compound; symmetry; functional; result
SrLaAu; Cmcm, orthorhombic; r²SCAN; "elastic tensor component C11 53.7 GPa; elastic tensor component C12 31.2 GPa; elastic tensor component C13 19.8 GPa; elastic tensor component C22 43.8 GPa; elastic tensor component C23 19.8 GPa; elastic tensor component C33 47.3 GPa"
BiAlSe₂; C2/c, monoclinic; r²SCAN+rVV10; "elastic tensor component C44 33.3 GPa; elastic tensor component C55 8.9 GPa; elastic tensor component C66 6.5 GPa; elastic tensor component C15 21.5 GPa; elastic tensor component C25 -6.5 GPa; elastic tensor component C35 -6.0 GPa"
Mg₄Pd₂Sn₅; P2/m, monoclinic; r²SCAN; "elastic tensor component C11 90.4 GPa; elastic tensor component C12 46.7 GPa; elastic tensor component C13 51.5 GPa; elastic tensor component C22 70.3 GPa; elastic tensor component C23 51.8 GPa; elastic tensor component C33 88.4 GPa"
Y₄Ni₃Ge; Pmm2, orthorhombic; r²SCAN; "elastic tensor component C11 110 GPa; elastic tensor component C12 66.2 GPa; elastic tensor component C13 63.8 GPa; elastic tensor component C22 114 GPa; elastic tensor component C23 72.4 GPa; elastic tensor component C33 95.4 GPa"